PBEsol gives thorium digermanide (ThGe2) [Cmmm] an e-ph-limited resistivity at 300 K, minimised over current direction of 28.20 uOhm cm, a resistivity anisotropy ρ_max/ρ_min of 2.66, a Ziman resistivity ρe-ph at T = 77 K of 7.99 uOhm cm, a temperature coefficient of resistivity (TCR) due to electron-phonon scattering at 300 K of 0.348 % per K, a τ_Drude(300 K) of 10.4 fs and a DFT-PBEsol intraband plasma frequency of 3.40 eV.